Calculated properties

| Compound | Space group | Functional | Elastic constant (C11) [GPa] | Elastic constant (C12) [GPa] | Elastic constant (C44) [GPa] |
|---|---|---|---|---|---|
| TaNb$_{2}$Ru | F$\bar{4}$3m, #216 | DFT (r2SCAN) | 395 | 140 | 74.0 |